compound	space group	theory	density [g/cm³]	mean distance to the nearest neighbour [Å]	lattice constant a [Å]	lattice constant c [Å]	mean distance from the Sn site to its 6 nearest neighbours [Å]
Sn7S6Te	R-3m	r2SCAN meta-GGA	5.348	2.929	4.170	71.21	2.946